DFT results

[r2SCAN meta-GGA] CsTlCu2Cl4 (space group No. 23): formation energy = -1.1 eV per atom
[HSE06 hybrid DFT] RbClF (space group I4/mmm): formation energy = -1.9 eV per atom